Calculated properties

We ran DFT (r2SCAN) on an O atom (bonded to 2 In and 2 Zn; to 3 In and 1 Zn without the defect; 3.96 Å from the defect) at an O vacancy holding two H (charge 0; as two H on metals; the missing O was bonded to 2 In and 1 Ga; nearest metals Ga at 1.8 Å, In at 2.3 Å, Zn at 2.8 Å, In at 2.9 Å and Zn at 3.5 Å) in amorphous InGaZnO4 (cooled at 270 K/ps) (remark: not checked against measurements; a learned potential made the glass; includes a lasting rearrangement of the glass; with the core hole its sign may differ) and found that its O 1s binding energy shift in the initial-state approximation, relative to the O mean in the pristine film is -0.22 eV and its O 1s BE shift (initial state only, same atom, defective minus pristine) is -0.11 eV.